DFT results

With PBE, we obtain for a sheet of Sn3Se4S2 (-2% uniaxial strain in its plane, at right angles to a shortest lattice vector) an ionization potential (IP) of 6.13 eV. Calculations on AsSbSTe2 [R3m] with PBEsol (remark: doubtful) yield a c-axis lattice parameter of 27.91 Å. With r2SCAN, we obtain for tetragonal NbSi<sub>2</sub>C<sub>3</sub> [I-4m2] an atomic volume of 11.7 A^3/atom. With r2SCAN, we obtain for orthorhombic Li<sub>2</sub>Pt<sub>5</sub>Zn<sub>5</sub> [Cmm2] (remark: doubtful: it includes the strain energy of another functional's geometry) a formation energy from the elements of -0.43 eV/atom. Calculations on rhombohedral Sc<sub>4</sub>C<sub>2</sub>TeSe [R3m] with PBEsol yield a theoretical energy band gap of 0.37 eV. Calculations on tetragonal SnPbGe<sub>2</sub> [P-4m2] with PBE (remark: without LO-TO splitting) yield a highest optical phonon frequency at Γ of 199 cm-1. Calculations on FeCo5Pd2 [P3m1] with MACE-MPA-0 (machine-learned potential) (remark: without LO-TO splitting) yield a highest optical phonon frequency at Γ of 244 cm-1. Calculations on hexagonal Hf<sub>3</sub>Si<sub>3</sub>N<sub>8</sub> [P-6] with r2SCAN yield a formation energy from the elements of -1.32 eV/atom. With CHGNet 0.3.0 (machine-learned potential), we obtain for In3GaSe4 [I-42m] (-0.5% biaxial strain in the (001) plane) a strain-induced change in total energy of 0.108 meV atom⁻¹ and a mean in-plane stress (negative in compression) of -0.118 GPa. With PBEsol, we obtain for rhombohedral ScBi<sub>2</sub>FeO<sub>6</sub> [R3] ((0001) in-plane biaxial strain of +1.2%) a max. atomic spin moment m<sub>s</sub> of 3.938 Bohr magnetons, a strain-induced change in total energy of 3.074 meV atom⁻¹ and a mean in-plane stress (negative in compression) of 3.389 GPa. Calculations on orthorhombic TaNb<sub>2</sub>P<sub>3</sub> [Immm] with r2SCAN yield a crystal density of 7.827 g/cc, a mean NN distance of 2.489 Å, a unit-cell parameter a of 3.576 Å, a unit-cell edge length b of 5.045 Å, a c-axis lattice parameter of 10.81 Å and an average nearest-neighbor distance at the 6-coordinate P site of 2.535 Å. Calculations on cubic tungstia (WO<sub>3</sub>) [Pm-3m] with vdW-DF-C09 yield a theoretical E<sub>g</sub>^dir of 1.554 eV. In experiments on WO3 (P21/c), the smallest direct gap is 3.5 eV (direct optical gap, photoelectrochemical). Calculations on MgSn5O6 [P4mm] with r2SCAN+D3(BJ) yield a unit-cell parameter a of 3.820 Å, a c-axis lattice parameter of 14.23 Å, a crystal density of 5.710 g/cc, a mean NN distance of 2.154 Å, a minimum first-shell distance around Mg of 1.962 Å and a longest Mg bond length in the first coordination shell of 1.962 Å. Calculations on Mg3ZnO4 [Pm-3m] (-0.5% uniaxial strain along [110]) with PET-OMat-S (machine-learned potential) yield an atomic volume of 9.8 A^3/atom. Calculations on orthorhombic MnFePtPd [Cmmm] with PBEsol yield a magnetic moment per atom of 1.80 μB/atom. With EAM (force field), we obtain for orthorhombic PtCu<sub>2</sub>Al<sub>3</sub> [Fmm2] an atomic volume of 14.7 A^3/atom.